- Au4LaBa (space group #119): r2SCAN quadrupole coupling size (La) 21.0 MHz, highest NQR line (La) 4.49 MHz
- C6H18Cl4N2Pd (space group #2): r2SCAN+rVV10 electron effective mass 2.30 m_e